First-principles data

Task: estimate the transition-state theory on RPBE with PBEsol's prefactor result for an isolated Sn atom adsorbed at the B-type ledge of Ti(0001) (triangular microfacet geometry) (remark: the same calculation in r2SCAN+rVV10 missed its lab check on barriers; the adatom is metastable, as it's lower once it enters or rearranges the surface).
Answer: rate per path of hopping along the step's foot (25 °C) 2.3e+10 s⁻¹ and rate per path of hopping along the step's foot (100 °C) 5.6e+10 s⁻¹

Task: estimate the r2SCAN+rVV10 result for initially bare monoclinic WO3(001), after adsorbing 3.7 HCl per nm² (1.08 nm² cell).
Answer: mean Bader charge before the modification (surface O bonded to 1 H of the added atoms) -0.79 e and mean Bader charge after the modification (surface O bonded to 1 H of the added atoms) -1.07 e

Task: estimate the HSE06 on r2SCAN geometries result for an O atom (bonded to 4 In at 2.10 to 2.23 Å) in amorphous In<sub>2</sub>O<sub>3</sub> (a-In<sub>2</sub>O<sub>3</sub>) (undefected host, quenched structure no. 7) (remark: such values missed their lab check; a learned potential made the glass).
Answer: quadrupole coupling C_Q of ¹⁷O 4.75 MHz

Q: What does rev-vdW-DF2 give for AlCl<sub>2</sub>* → AlCl* + Cl* on P-precovered Al/Co-terminated CoAl(110) (5.5 P/nm²) (cell cross-section 0.91 nm^2) (remark: this method missed its lab check on clean surfaces' barriers; the saddle has no imaginary mode on a rigid slab; the surface itself rearranges)?
A: The reverse activation barrier from the separately adsorbed products is 0.18 eV and the energy of the transition state less that on the clean surface, both relative to the gas is 0.77 eV.

Task: estimate the hybrid DFT (HSE06) result for Mg on Hf's site next to a vacancy of O in HfZrO4 (Pc) (polar orthorhombic phase, Hf and Zr in alternate (001) planes, charge -1, spin 1/2, on the O site with 2 Hf and 1 Zr at a mean 2.11 Å, about C1 symmetry, nucleus: O with 2 Hf at 2.09 to 2.33 Å and 2 Zr at 2.16 to 2.23 Å, 2.23 Å from the atom with the most spin).
Answer: principal ¹⁷O hyperfine value (smallest in size) -9.30 MHz, principal ¹⁷O hyperfine value (middle in size) -9.50 MHz, principal ¹⁷O hyperfine value (largest in size) -22.3 MHz and core-polarization part of the isotropic ¹⁷O hyperfine coupling 2.60 MHz

Task: estimate the hybrid DFT (HSE06) result for a Cr<sub>Bi</sub> center in rhombohedral bismuth telluride (Δμ<sub>i</sub> = 0 for all elements, relative to the elemental phases) (remark: a hybrid suits this metal reservoir poorly; not checked against measurements).
Answer: formation energy with Fermi level at valence band top (charge -1) 0.27 eV

Q: What does HISS give for the In<sub>Si</sub>–Se<sub>Si</sub> pair in silicon-I (M<sub>tot</sub> = 0 μ_B at q = +1, M<sub>tot</sub> = 1 μ_B at q = 0) (remark: this method missed its lab check)?
A: The transition level above valence band (+1/0) is 1.22 eV and the transition level below conduction band (+1/0) is 0.20 eV.

Task: estimate the ωB97M-V//ωB97X-D3(BJ) result for the gas-phase protolysis SiH(N(CH3)2)3 + HCl → SiHCl(N(CH3)2)2 + HN(CH3)2.
Answer: reaction enthalpy at 298 K -40.4 kJ/mol, Gibbs energy of reaction at 100 °C and 1 bar -54.8 kJ/mol, Gibbs energy of reaction at 200 °C and 1 bar -58.7 kJ/mol, Gibbs energy of reaction at 300 °C and 1 bar -62.4 kJ/mol and Gibbs energy of reaction at 400 °C and 1 bar -66.1 kJ/mol